Calculated properties

With SevenNet-0 (machine-learned potential), we obtain for monoclinic AlGa2AsO7 (Cm, monoclinic) an E_f of -1.92 eV per atom.